{"formula": "BaGaAlS4", "sg": "P4/nbm", "case": "electrons", "xc": "HSE06 with spin–orbit coupling", "highest power factor over relaxation time (with a coefficient of at least 100 microvolt per K, 600 K) [×10¹⁰ W/(m K² s)]": 7.6, "highest power factor over relaxation time (with a coefficient of at least 100 microvolt per K, 900 K) [×10¹⁰ W/(m K² s)]": 16}
{"formula": "PbTi₂O₆", "sg": "C2/m", "case": "hole carriers", "xc": "r²SCAN with spin–orbit coupling", "remark": "The undoped crystal's own electrons and holes change the coefficient by 10 μV/K or more up to 10¹⁸ per cm³ at 900 K, and the second set's often at heavier doping and lower temperature too. Those values hang on the gap, and on giving electrons and holes the same relaxation time. r2SCAN usually makes a gap too narrow. HSE06 gives these bands a gap of 2.24 eV", "highest power factor over relaxation time (300 K) [×10¹⁰ W/(m K² s)]": 26, "highest power factor over relaxation time (600 K) [×10¹⁰ W/(m K² s)]": 52, "highest power factor over relaxation time (900 K) [×10¹⁰ W/(m K² s)]": 64}
{"formula": "Ca₂TiO₄", "sg": "Fddd", "case": "electrons as charge carriers", "xc": "HSE06 with spin–orbit coupling", "highest power factor over relaxation time (300 K) [×10¹⁰ W/(m K² s)]": 3.2, "highest power factor over relaxation time (600 K) [×10¹⁰ W/(m K² s)]": 8.7, "highest power factor over relaxation time (900 K) [×10¹⁰ W/(m K² s)]": 15}
{"formula": "Zn₄P₆N₁₂S", "sg": "I4̄3m", "case": "hole carriers", "xc": "r²SCAN with spin–orbit coupling", "highest power factor over relaxation time (300 K) [×10¹⁰ W/(m K² s)]": 22, "highest power factor over relaxation time (600 K) [×10¹⁰ W/(m K² s)]": 32, "highest power factor over relaxation time (900 K) [×10¹⁰ W/(m K² s)]": 34}
{"formula": "wurtzite-stannite Cu₂ZnSiSe₄", "case": "hole carriers", "xc": "r²SCAN with spin–orbit coupling", "remark": "The undoped crystal's own electrons and holes change the coefficient by 10 μV/K or more up to 10¹⁸ per cm³ at 900 K, and the second set's often at heavier doping and lower temperature too. Those values hang on the gap, and on giving electrons and holes the same relaxation time. r2SCAN usually makes a gap too narrow. HSE06 gives these bands a gap of 1.64 eV", "highest power factor over relaxation time (with a coefficient of at least 100 microvolt per K, 300 K) [×10¹⁰ W/(m K² s)]": 4.6}
{"formula": "Dion–Jacobson RbNdTa₂O₇", "sg": "P4/mmm", "case": "electrons as charge carriers", "xc": "HSE06", "highest power factor over relaxation time (300 K) [×10¹⁰ W/(m K² s)]": 5.3, "highest power factor over relaxation time (600 K) [×10¹⁰ W/(m K² s)]": 12, "highest power factor over relaxation time (900 K) [×10¹⁰ W/(m K² s)]": 21}
{"formula": "BaGa2As2O7", "sg": "R32", "case": "electrons", "xc": "HSE06 with spin–orbit coupling", "highest power factor over relaxation time (300 K) [×10¹⁰ W/(m K² s)]": 14, "highest power factor over relaxation time (600 K) [×10¹⁰ W/(m K² s)]": 23, "highest power factor over relaxation time (900 K) [×10¹⁰ W/(m K² s)]": 26}
{"formula": "LiBaP", "sg": "P6₃/mmc", "case": "hole carriers", "xc": "HSE06 with spin–orbit coupling", "highest power factor over relaxation time (with a coefficient of at least 100 microvolt per K, 300 K) [×10¹⁰ W/(m K² s)]": 6.0}
{"formula": "SrAg₂SnSe₄", "sg": "I222", "case": "hole carriers", "xc": "r²SCAN with spin–orbit coupling", "remark": "The undoped crystal's own electrons and holes change the coefficient by 10 μV/K or more up to 10¹⁸ per cm³ at 300 K, up to 10¹⁹ at 600 K and up to 10¹⁹ at 900 K, and the second set's often at heavier doping and lower temperature too. Those values hang on the gap, and on giving electrons and holes the same relaxation time. r2SCAN usually makes a gap too narrow. HSE06 gives these bands a gap of 0.62 eV", "highest power factor over relaxation time (300 K) [×10¹⁰ W/(m K² s)]": 2.9, "highest power factor over relaxation time (600 K) [×10¹⁰ W/(m K² s)]": 7.9, "highest power factor over relaxation time (900 K) [×10¹⁰ W/(m K² s)]": 14}
{"formula": "ruarsite (RuAsS)", "sg": "P2₁/c", "case": "electrons as charge carriers", "xc": "HSE06 with spin–orbit coupling", "highest power factor over relaxation time (300 K) [×10¹⁰ W/(m K² s)]": 7.7, "highest power factor over relaxation time (600 K) [×10¹⁰ W/(m K² s)]": 27, "highest power factor over relaxation time (900 K) [×10¹⁰ W/(m K² s)]": 45}
{"formula": "ScTiTaO6", "sg": "P42nm", "case": "electrons", "xc": "HSE06 with spin–orbit coupling", "highest power factor over relaxation time (300 K) [×10¹⁰ W/(m K² s)]": 15, "highest power factor over relaxation time (600 K) [×10¹⁰ W/(m K² s)]": 29, "highest power factor over relaxation time (900 K) [×10¹⁰ W/(m K² s)]": 35}
{"formula": "Li₈N₂Te", "sg": "I4₁md", "case": "hole carriers", "xc": "r²SCAN with spin–orbit coupling", "highest power factor over relaxation time (300 K) [×10¹⁰ W/(m K² s)]": 8.7, "highest power factor over relaxation time (600 K) [×10¹⁰ W/(m K² s)]": 19, "highest power factor over relaxation time (900 K) [×10¹⁰ W/(m K² s)]": 22}